* Ti2Ta(10-11) slab (space group P6/mmm, #191), film 6.8 angstroms in thickness: EAM (force field) (remark: doubtful: the cells may differ in a second way, such as a distortion that only some of them made, so their differences needn't come from the stated change) γ_surf 1.4 J m⁻²
* RhCo (space group I41/amd), (100) surface, 5.4 Å film: PET-OMat-S (machine-learned potential) γ_surf 2.4 J m⁻²
* Fe6Co(110) slab (space group I4/mmm, #139), film 9.9 angstroms in thickness: r2SCAN γ_surf 2.6 J m⁻²
* Sr3Al2SnGe (space group Imm2), (100) surface, 8.7 Å film: r2SCAN γ_surf 0.9 J m⁻²
* Pd2Ag7(10-10) slab (space group P-31m, #162), film 8.5 angstroms in thickness: r2SCAN+SOC (remark: doubtful: it includes the strain energy of another functional's geometry) γ_surf 1.3 J m⁻²
* L10 FeNi(110) slab, film 3.5 angstroms in thickness: WC γ_surf 3.0 J m⁻²
* BaScAu(100) slab (space group P4/nmm, #129), film 7.2 angstroms in thickness: HSE06 (remark: doubtful: it includes the strain energy of another functional's geometry) γ_surf 0.7 J m⁻²
* Ti4NbGa3(100) slab (space group I4/mmm, #139), film 4.4 angstroms in thickness: PBEsol γ_surf 1.9 J m⁻²
* SrPtH4(001) slab (space group Immm, #71), film 3.5 angstroms in thickness: vdW-DF3-opt1 γ_surf 0.4 J m⁻²
* Co3PtNi2 (space group P3m1), (11-20) surface, 5.1 Å film: EAM (force field) γ_surf 2.3 J m⁻²
* LaRuSbO6(11-20) slab (space group P312, #149), film 10.5 angstroms in thickness: PBEsol (remark: doubtful: the cells may be in different spin or electronic states, so their differences needn't come from the stated change) γ_surf 1.1 J m⁻²
* Ba3CuIn (space group C2/m), (110) surface, 8.4 Å film: PBEsol γ_surf 0.4 J m⁻²
* La2AsSe(110) slab (space group P4/mmm, #123), film 9.1 angstroms in thickness: PBEsol γ_surf 0.6 J m⁻²
* L10 VIr (space group P4/mmm), (101) surface, 8.7 Å film: r2SCAN γ_surf 2.4 J m⁻²
* Nb3Ru(010) slab (space group Immm, #71), film 9.0 angstroms in thickness: HSE06 (remark: doubtful: it includes the strain energy of another functional's geometry) γ_surf 2.6 J m⁻²
* Ga3NPSb(010) slab (space group Cm, #8), film 7.5 angstroms in thickness: HSE06 (remark: doubtful: it includes the strain energy of another functional's geometry) γ_surf 0.4 J m⁻²
* CsHO(100) slab (space group Pnma, #62), film 4.4 angstroms in thickness: SevenNet-l3i5 (machine-learned potential) γ_surf 0.1 J m⁻²
* HfNiSi3(100) slab (space group Cmmm, #65), film 5.8 angstroms in thickness: r2SCAN γ_surf 1.6 J m⁻²
* Ag3Al(001) slab (space group C2/c, #15), film 4.7 angstroms in thickness: HSEsol (remark: doubtful: it includes the strain energy of another functional's geometry) γ_surf 1.0 J m⁻²
* NbW2 (space group Cmmm), (100) surface, 4.8 Å film: PBEsol γ_surf 3.9 J m⁻²
* U2N3 (space group P-3m1), (0001) surface, 11.3 Å film: LDA (remark: doubtful: it includes the strain energy of another functional's geometry) γ_surf 1.6 J m⁻²
* CaMg3(0001) slab (space group P6_3/mmc, #194), film 10.6 angstroms in thickness: MEAM (force field) γ_surf 0.6 J m⁻²
* Ca2SnS4(100) slab (space group Pbam, #55), film 10.6 angstroms in thickness: r2SCAN+D3(BJ) γ_surf 1.1 J m⁻²
* Ir2ZnGa(110) slab (space group P4/mmm, #123), film 8.5 angstroms in thickness: TM (remark: doubtful: it includes the strain energy of another functional's geometry) γ_surf 2.4 J m⁻²